Computed values

Calculations on ZrMo2O8 (P-3m1) (at 3 GPa) with DFT-LDA yield a harmonic average of the effective mass of holes over crystal directions of 2.237 m0.
With rev-vdW-DF2, we obtain for HfMo2O8 (P-3m1) a harmonic average of the effective mass of holes over crystal directions of 3.289 m0.
With r2SCAN+rVV10, we obtain for C6H7NO3 (P21/m) (at 6 GPa) a harmonic average of the effective mass of holes over crystal directions of 1.718 m0.
With r2SCAN meta-GGA, we obtain for Cs4Ag2PAs (Amm2) (+1.6% biaxial strain in the (100) plane, other dimensions held) a harmonic average of the effective mass of holes over crystal directions of 1.283 m0, an E_strain of 2.276 meV/atom and an avg. in-plane stress (+ = tension) of 0.666 GPa.
Calculations on SiF4 (C2/c) (+2% biaxial strain in the (001) plane, other dimensions held) with HSE06+D3 (remark: doubtful) yield a harmonic average of the effective mass of holes over crystal directions of 7.606 m0.
With GGA-PBEsol, we obtain for Mg2 Pb1 Se2 Te1 (P3m1) a harmonic average of the effective mass of holes over crystal directions of 0.330 m0.
Calculations on alpha-SnSe (Pnma) (+3.38% shear strain between [010] and [001]) with r2SCAN+rVV10 yield a harmonic average of the effective mass of holes over crystal directions of 0.313 m0, an E_strain of 3.352 meV/atom and a shear stress τ of 1.163 GPa. In experiments on unstrained SnSe (orthorhombic, distorted NaCl, Pnma), the hole mass is 0.15 m_e.
Calculations on In2Ga4AlP7 (R3m) with r2SCAN meta-GGA yield a harmonic average of the effective mass of holes over crystal directions of 0.285 m0.
Calculations on Al3 As2 In1 P2 (P3m1) ([11-20] axis strained by -1.5%, remaining dimensions unchanged) with GGA-PBEsol yield a harmonic average of the effective mass of holes over crystal directions of 0.309 m0, an E_strain of 2.219 meV/atom and an applied uniaxial stress (σ > 0 for tension) of -1.995 GPa.
Calculations on InTaO4 (Cmc21) with BEEF-vdW (remark: doubtful) yield a harmonic average of the effective mass of holes over crystal directions of 1.540 m0.
Calculations on F1 K3 S1 (Pm-3m) with SCAN yield a harmonic average of the effective mass of holes over crystal directions of 1.087 m0.
Calculations on Pt3 Rb2 S4 (Fmmm) ((001) in-plane biaxial strain of -3%, no out-of-plane cell relaxation) with r2SCAN meta-GGA (remark: doubtful) yield a harmonic average of the effective mass of holes over crystal directions of 1.705 m0.
Calculations on thallium manganese fluoride (Pm-3m) with TASK (remark: doubtful) yield a harmonic average of the effective mass of holes over crystal directions of 4.714 m0.
With GGA-PBEsol, we obtain for Pb2 S1 Se5 Zn4 (P3m1) a harmonic average of the effective mass of holes over crystal directions of 1.018 m0.
Calculations on Ca5 N2 S1 Se1 (Cm) with r2SCAN meta-GGA (remark: doubtful) yield a harmonic average of the effective mass of holes over crystal directions of 1.732 m0.
With GGA-PBEsol, we obtain for Cu3 K2 P2 Rb1 (R-3m) ([11-20] axis strained uniaxially by +1.5%) a harmonic average of the effective mass of holes over crystal directions of 0.743 m0, an E_strain of 0.498 meV/atom and an applied uniaxial stress (σ > 0 for tension) of 0.458 GPa.
Calculations on CsRb2CdF5 (Immm) (-2.25% biaxial strain in the (100) plane) with GLLB-SC (remark: doubtful) yield a harmonic average of the effective mass of holes over crystal directions of 2.164 m0.
Calculations on Ca1 F1 O1 (C2/m) ((001) in-plane biaxial strain of +3.6%, no out-of-plane cell relaxation) with DFT-LDA (remark: doubtful) yield a harmonic average of the effective mass of holes over crystal directions of 6.395 m0.
With SCAN+rVV10, we obtain for C6H8O4 (P1) (biaxial ε_∥ = +3.6%, (010) plane) (remark: doubtful) a harmonic average of the effective mass of holes over crystal directions of 4.596 m0.
Calculations on Se (C2/c) with PBEsol+D3 yield a harmonic average of the effective mass of holes over crystal directions of 0.458 m0. As measured, Se (trigonal, P3121) has a hole mass of 1.4 m_e (density-of-states).
Calculations on Al1 In2 O6 Sc1 (C2/m) with SCAN yield a harmonic average of the effective mass of holes over crystal directions of 1.352 m0.
Calculations on Ge1 Hf1 O3 (Pm-3m) with r2SCAN meta-GGA (remark: doubtful) yield a harmonic average of the effective mass of holes over crystal directions of 1.654 m0.
With rVV10, we obtain for C4H5N3O2 (P1) ([100] axis strained uniaxially by +3%) a harmonic average of the effective mass of holes over crystal directions of 1.417 m0.
With DFT-LDA, we obtain for carbon disulphide (Cmce) (at p = 4 GPa) a harmonic average of the effective mass of holes over crystal directions of 0.678 m0, a modulus of rigidity (Hill average) of 11.81 GPa, a polycrystalline Young's modulus (Hill) of 31.54 GPa and a Poisson's ratio (Voigt–Reuss–Hill average) of 0.335.